Calculated properties

r2SCAN predicts that intermetallic MoCr$_{4}$Al (space group F$\bar{4}$3m) has a C$_{11}$ of 363 GPa, a C$_{12}$ of 178 GPa and a C$_{44}$ of 116 GPa.
r2SCAN predicts that PuNi3-type ThFe$_{3}$ has a C$_{11}$ of 182 GPa, a C$_{12}$ of 70.7 GPa, a C$_{13}$ of 73.7 GPa, a C$_{33}$ of 169 GPa, a C$_{44}$ of 40.1 GPa and a C$_{14}$ of 9.2 GPa.
r2SCAN+rVV10 gives GeSbF$_{5}$ (space group P1) a C$_{24}$ of -2.8 GPa, a C$_{25}$ of 3.1 GPa, a C$_{26}$ of 2.8 GPa, a C$_{34}$ of 0.7 GPa, a C$_{35}$ of 1.9 GPa and a C$_{36}$ of 0.7 GPa.
r2SCAN predicts that Tb2Ru2O7 (space group Fd-3m) has a C$_{11}$ of 341 GPa, a C$_{12}$ of 147 GPa and a C$_{44}$ of 95.7 GPa.
r2SCAN gives TiMo2GaC2 (space group P63/mmc) a C$_{11}$ of 408 GPa, a C$_{12}$ of 156 GPa, a C$_{13}$ of 155 GPa, a C$_{33}$ of 390 GPa and a C$_{44}$ of 159 GPa.
r2SCAN+rVV10 predicts that the potassium gadolinium sulfide KGdS$_{2}$ (space group R$\bar{3}$m) has a C$_{11}$ of 99.1 GPa, a C$_{12}$ of 26.4 GPa, a C$_{13}$ of 26.8 GPa, a C$_{33}$ of 74.9 GPa, a C$_{44}$ of 30.5 GPa and a C$_{14}$ of 10.6 GPa.
r2SCAN predicts that In3Ga7 (space group C2/m) has a C$_{44}$ of 5.9 GPa, a C$_{55}$ of 2.7 GPa, a C$_{66}$ of 20.4 GPa, a C$_{15}$ of 0.1 GPa, a C$_{25}$ of -4.0 GPa and a C$_{35}$ of 7.2 GPa.
r2SCAN+rVV10 predicts that BaAu$_{2}$SbAs (space group P2$_{1}$/m) has a C$_{44}$ of 34.7 GPa, a C$_{55}$ of 33.9 GPa, a C$_{66}$ of 29.1 GPa, a C$_{15}$ of 3.2 GPa, a C$_{25}$ of -5.2 GPa and a C$_{35}$ of 5.2 GPa.